Simulation summary

Formula & Symmetry & Case & Functional & Remark & Result \\
\hline
amorphous Ga-Zn oxide (Ga:Zn = 1:1) & - & Zn atom (bonded to 4 O; 2.92 Å from the defect) at interstitial H (charge -1; as H on metal; nearest metals Ga at 1.5 Å, Zn at 2.8 Å, Zn at 2.9 Å, Ga at 3.1 Å and Ga at 3.2 Å) & r2SCAN & such values missed their lab check; a learned potential made the glass; usually not the lowest form at this charge & quadrupole coupling C_Q of ⁶⁷Zn -21.1 MHz; field-gradient asymmetry η 0.56 \\
hydroxylated monoclinic ZrO2(-111), with 4.5 bridging OH per nm² & - & Cl atom (bonded to Si) of intact adsorbed SiCl4, coverage 0.75 per nm² & r2SCAN on r2SCAN+rVV10 geometries & partly dissociated, with a bond stretched by over 18%; a bond of the surface opens & Bader charge of Cl (ground state) -0.74 e; Bader charge of Cl (with the core hole, counting its charge) 0.02 e; adsorbate's gain of Bader electrons with the core hole (which overstates the charge transfer) 0.18 \\
amorphous Al2O3 bearing 7.2 OH groups per square nanometer & - & N atom (in C12H33HfN4; bonded to 2 C and Hf; one of 3 alike) of reacted Hf(NEtMe)4 (turned into C12H33HfN4 (with H from the slab, on O)), adsorbed at a surface density of 0.45 × 10¹⁴ per cm² & r2SCAN ΔSCF on r2SCAN+rVV10 geometries & not checked against measurements; one small patch, and a learned potential made the glass; the surface is metastable, as it has a lower form; other products may be lower & core-level N 1s binding-energy shift (relative to N bonded to 2 C and Hf in gaseous Hf(NEtMe)4) 0.11 eV \\
the gas-phase protolysis Ti(N(CH3)2)2Cl2 + N2H4 → Ti(N(CH3)2)(NH2NH)Cl2 + HN(CH3)2 & - & - & CCSD(T)//ωB97X-D3(BJ) & the same calculation in ωB97M-V missed its lab check on transition metals' reaction enthalpies & reaction enthalpy at 298 K -20.1 kJ/mol \\
wurtzite GaN with Li on 4.17% of the cation sites and Si on 8.33% of the cation sites & - & stress-free, one quasi-random Ga42Si4Li2N48 cell, lowest unconstrained path found for polarization reversal in 48 formula units & LDA & not checked against measurements & switching barrier 109.9 meV per formula unit \\
the reaction HCOO* → CO2* + H* on Rh(100) & - & - & harmonic transition-state theory on RPBE//rev-vdW-DF2 & - & log10 of the forward rate constant in s⁻¹ (200 °C) 4.6; log10 of the forward rate constant in s⁻¹ (300 °C) 5.9; log10 of the forward rate constant in s⁻¹ (400 °C) 6.9; log10 of the backward rate constant in s⁻¹ (300 °C, per site at unit coverages) 7.4 \\
molybdenum & No. 229 & interstitial H paired with Cl substituting for Mo, supercell of 108 sites, pair distance 3.29 Å, 1 shared host neighbour, H with 4 neighbouring Mo & r2SCAN & not checked against measurements & binding energy (positive if they attract) 0.026 eV \\
α-cristobalite SiO2(101) with 4.9 single silanols per nm² & - & band of the symmetric Ge-O stretch of OH bonded to Ge (one mode per cell) at the reacting site before the step Ge-O-H* + HfCl4 → Ge-O-HfCl3* + HCl (earlier: GeCl4 binds at O-H and loses Cl as HCl, then H2O replaces the grafted group's Cl with OH, releasing HCl (three times)), 1.6 nm² cell & r2SCAN+rVV10 & - & mean length of the stretching bonds 1.766 Å; Cartesian force constant between the bond's two atoms (along the bond) 21.7 eV/Å² \\